DFT results

## amorphous HfO2 with 6.7 OH/nm², reaction O-H* + ZrCp(NMe2)3 → O-Zr(C5H5)(NMe2)2* + HNMe2 (ZrCp(NMe2)3 = (cyclopentadienyl)tris(dimethylamido)zirconium) at a full inhibitor layer of (dimethylamino)trimethylsilane (bound by SiMe3(NMe2) + H* → SiC3H9* + C2H7N; 2.5 per nm²), less one molecule per cell,, at a gas pressure of 10 Pa, in a 1.19 nm² simulation cell
transition-state theory on r2SCAN+rVV10 results
remark: not checked against measurements; a higher saddle may lie on the way; an unconfirmed saddle; one patch of a glass that a learned potential made; the separated products may be too high; with estimated vibrations
log10 of the net rate per site in s⁻¹, ignoring competing reactions (150 °C): -0.5
log10 of the net rate per site in s⁻¹, ignoring competing reactions (250 °C): -1.5
log10 of the net rate per site in s⁻¹, ignoring competing reactions (350 °C): -2.2